First-principles data

Calculations on monoclinic RbLiZrS₃ [P2₁/m, no. 11] with r2SCAN yield a volume of 24.5 Å³ per atom.

Calculations on Mg2ZrIn4Sn [I4/mmm] with r2SCAN yield a volume of 23.1 Å³ per atom.